Computed values

monoclinic WInO4 [P21/c] | DFT (r2SCAN) | E_f: -2.0 eV per atom
tetragonal Zn3CoN [P4/mmm] | SevenNet-0 (machine-learned potential) | E_f: 0.2 eV per atom
hexagonal Ti2Pd2InGa [P-6m2] | OFR2 (remark: doubtful: it includes the strain energy of another functional's geometry) | E_f: -0.5 eV per atom
orthorhombic Sr3SiO [Imma] | hybrid DFT (HSE06) | E_f: -1.4 eV per atom
hexagonal VPtGa [P63/mmc] | MS0 (remark: not the ground state; doubtful) | E_f: -0.6 eV per atom
CaAuSi3 [I4mm] | DFT (PBEsol) | E_f: -0.4 eV per atom
tetragonal ScHfV2P2 [I4mm] | AM05 (remark: doubtful: it includes the strain energy of another functional's geometry) | E_f: -1.1 eV per atom
rhombohedral tin monophosphide [R3m] | r2SCAN+rVV10 | E_f: 0.0 eV per atom